monoclinic hafnium dioxide, pair made of Si replacing Hf and Ta replacing Hf, charge 0, spin 1/2, about C1 symmetry, nucleus: O with 3 Hf at 2.06 to 2.14 Å, 2.72 Å from the atom with the most spin by r²SCAN on HSE06 geometries (remark: in a test radical the isotropic part was over 25% off the all-electron value) → isotropic ¹⁷O hyperfine coupling a -35.2 MHz, axial ¹⁷O hyperfine coupling b (A∥ = a + 2b) -3.28 MHz
α-quartz silicon dioxide (space group P3$_2$21, trigonal), pair made of C replacing Si and Hf replacing Si, charge +1, spin 1/2, about C1 symmetry, nucleus: O with 1 Si at 1.68 Å, with the most spin by HSE06 hybrid DFT → isotropic ¹⁷O hyperfine coupling a -42.9 MHz, axial ¹⁷O hyperfine coupling b (A∥ = a + 2b) -134 MHz, quadrupole coupling eQVzz/h of ¹⁷O -15.4 MHz, field-gradient asymmetry η 0.50, net spin on the atom (in its Voronoi cell) 0.909 electrons, net s spin on the atom (in its PAW sphere) 0.012 electrons
alpha-Al2O3 (space group R-3c), Ca on Al's site next to Zn on Al's site, charge -1, spin 1/2, about C1 symmetry, nucleus: O with 4 Al at 1.85 to 1.98 Å, 2.58 Å from the atom with the most spin by r²SCAN on HSE06 geometries (remark: in a test radical the isotropic part was over 25% off the all-electron value) → isotropic ¹⁷O hyperfine coupling a -6.02 MHz, axial ¹⁷O hyperfine coupling b (A∥ = a + 2b) -6.44 MHz
monoclinic ZrO2 (space group P21/c), Mn on Zr's site, charge -1, spin 2, about C1 symmetry, nucleus: O with 3 Zr at 2.07 to 2.13 Å, 2.78 Å from the atom with the most spin by r²SCAN on HSE06 geometries (remark: in a test radical the isotropic part was over 25% off the all-electron value) → isotropic ¹⁷O hyperfine coupling a -2.12 MHz, axial ¹⁷O hyperfine coupling b (A∥ = a + 2b) -0.94 MHz
β-Ga2O3 (space group C2/m), Fe on Ga's site next to Zn on Ga's site, charge -1, spin 5/2, on the Ga site with 4 O at a mean 1.84 Å and the Ga site with 6 O at a mean 2.00 Å, about C1 symmetry, nucleus: O with 2 Ga at 1.84 to 1.94 Å and 1 Fe at 1.97 Å, 1.97 Å from the atom with the most spin by PBEsol on HSE06 geometries → isotropic ¹⁷O hyperfine coupling a -12.9 MHz, axial ¹⁷O hyperfine coupling b (A∥ = a + 2b) -2.18 MHz, quadrupole coupling eQVzz/h of ¹⁷O 3.99 MHz, net spin on the atom (in its Voronoi cell) 0.167 electrons
MgO (space group Fm-3m), Li on Mg's site next to N on O's site, charge -1, spin 1/2, about C4v symmetry, nucleus: O with 6 Mg at 2.07 to 2.13 Å, 3.01 Å from the atom with the most spin, mean of 4 alike by HSE06 hybrid DFT → isotropic ¹⁷O hyperfine coupling a 1.75 MHz, axial ¹⁷O hyperfine coupling b (A∥ = a + 2b) -0.14 MHz, quadrupole coupling eQVzz/h of ¹⁷O 0.34 MHz, field-gradient asymmetry η 0.06, net spin on the atom (in its Voronoi cell) -0.002 electrons, net p spin on the atom (in its PAW sphere) -0.001 electrons
ordered Hf$_{0.5}$Zr$_{0.5}$O$_2$ (space group Pc, monoclinic), pair made of W replacing Hf and a vacant Hf site, polar orthorhombic phase, Hf and Zr in alternate (001) planes, charge -3, spin 1/2, about C1 symmetry, nucleus: O with 1 W at 2.07 Å, 2 Zr at 2.16 to 2.35 Å and 1 Hf at 2.29 Å, 2.07 Å from the atom with the most spin by r²SCAN on HSE06 geometries (remark: in a test radical the isotropic part was over 25% off the all-electron value) → isotropic ¹⁷O hyperfine coupling a -3.13 MHz, axial ¹⁷O hyperfine coupling b (A∥ = a + 2b) -4.64 MHz